1. K4InBr2Cl3 [C2/m]: HSE06 calculated bandgap 4.1 eV